First-principles data

compound, space group, method, result
K2Ca3Si3O10, P-1, G0W0@r2SCAN, "lowest direct E_g^QP (G0W0 from r2SCAN) 7.33 eV; E_g,dir − E_g (G0W0 on r2SCAN) 0.18 eV"
MgZrGa2, P4/mmm, DFT-r2SCAN, volumetric mass density 5.93 g/cm3; cohesive energy (E_coh) 3.75 eV per atom; density of states at the Fermi energy 0.274 per eV per atom